DFT results

Calculations on Cs2CaICl3 (space group Immm) with PET-MAD-S 1.6 (machine-learned potential) yield a highest Γ-point phonon frequency of the simulation cell of 262.0 1/cm.